Computed values

We ran RPA@r2SCAN on hexagonal Mo3GaC2 (P63/mmc) and found that its formation energy is -0.05 eV atom⁻¹. When monoclinic LiSnH (P21/m) is calculated with PET-OMat-S (machine-learned potential), the formation energy is -0.13 eV atom⁻¹. When Ga3Al3As2Sb4 (P3m1) is calculated with r2SCAN+D4 (remark: doubtful: it includes the strain energy of another functional's geometry), the formation energy is -0.25 eV atom⁻¹. We ran r2SCAN on tetragonal Au2InBi (P4/mmm) and found that its formation energy is -0.08 eV atom⁻¹. When cubic MoNi7 (Fm-3m) is calculated with LDA (remark: doubtful), the formation energy is 0.01 eV atom⁻¹. We ran HSE06 on tetragonal Ir2GeB2 (I4/mmm) (remark: doubtful: it includes the strain energy of another functional's geometry) and found that its formation energy is -0.19 eV atom⁻¹. We ran r2SCAN+D3(BJ) on VPt2Se3Te3 (P31m) and found that its formation energy is -0.44 eV atom⁻¹. We ran LAK on trigonal TaMo3Se7Te (P3m1) (remark: doubtful: it includes the strain energy of another functional's geometry) and found that its formation energy is -0.62 eV atom⁻¹. We ran PET-OMat-S (machine-learned potential) on Fe2Pt7 (Fmmm) and found that its formation energy is -0.20 eV atom⁻¹. We ran PBEsol on tetragonal V2MnIr9 (P4/mmm) (remark: not the ground state) and found that its formation energy is -0.38 eV atom⁻¹. We ran r2SCAN on LiZrNO (Pmmn) and found that its formation energy is -2.37 eV atom⁻¹. When tetragonal MnFe2MgN (P4/mmm) is calculated with MACE-MPA-0 (machine-learned potential), the formation energy is -0.15 eV atom⁻¹. We ran MS0 on InTi2C (R-3m) (remark: doubtful: it includes the strain energy of another functional's geometry) and found that its formation energy is -0.71 eV atom⁻¹. We ran LAK on TiRhAgSn (F-43m) and found that its formation energy is -0.24 eV atom⁻¹. We ran PET-OMat-S (machine-learned potential) on trigonal HgZn7S6Se2 (P3m1) and found that its formation energy is -0.69 eV atom⁻¹. When NbNi3Te4 (P-43m) is calculated with PET-OMat-S (machine-learned potential), the formation energy is -0.26 eV atom⁻¹. We ran PBEsol on hexagonal Lu3CuSnSe7 (P63) and found that its formation energy is -1.19 eV atom⁻¹. When cubic TiFeCoGe (F-43m) is calculated with r2SCAN, the formation energy is -0.36 eV atom⁻¹. We ran HSE06 on trigonal Mo2CrRuN4 (P-3m1) and found that its formation energy is -0.05 eV atom⁻¹. We ran PBEsol on Ag3HgSe2 (R32) and found that its formation energy is 0.02 eV atom⁻¹. We ran LDA on ScBN2 (C2/m) (remark: doubtful: it includes the strain energy of another functional's geometry) and found that its formation energy is -1.49 eV atom⁻¹. We ran r2SCAN on tetragonal ScRhAuSn (I-4m2) and found that its formation energy is -0.65 eV atom⁻¹. We ran MS0 on tetragonal Ta5CoSi2 (P-4m2) and found that its formation energy is -0.16 eV atom⁻¹. When tetragonal Sc2Ni9Ga (P4/mmm) is calculated with PBEsol, the formation energy is -0.38 eV atom⁻¹. We ran MS-B86bl on tetragonal Pb6Hg2TeSSe6 (I4mm) (remark: doubtful: it includes the strain energy of another functional's geometry) and found that its formation energy is -0.30 eV atom⁻¹. When tetragonal Ag2InGaSe4 (I-4) is calculated with SOGGA, the formation energy is -0.27 eV atom⁻¹. We ran HSE06 on AuPbSb (F-43m) and found that its formation energy is -0.04 eV atom⁻¹. When BaAuZn2Ga (I4mm) is calculated with r2SCAN+rVV10 (remark: doubtful: it includes the strain energy of another functional's geometry), the formation energy is -0.46 eV atom⁻¹. When tetragonal FeBiO4 (I41md) is calculated with HSE06 (remark: doubtful: it includes the strain energy of another functional's geometry), the formation energy is -1.00 eV atom⁻¹. When monoclinic SrSi4O9 (C2) is calculated with SCAN+rVV10, the formation energy is -3.18 eV atom⁻¹. When SnF2O3S2 (P3121) is calculated with SevenNet-0 (machine-learned potential) (remark: doubtful: it includes the strain energy of another functional's geometry), the formation energy is -1.15 eV atom⁻¹. We ran BEEF-vdW on Sn2Cd3Hg3Se2Te6 (P1) (remark: doubtful: it includes the strain energy of another functional's geometry) and found that its formation energy is -0.20 eV atom⁻¹.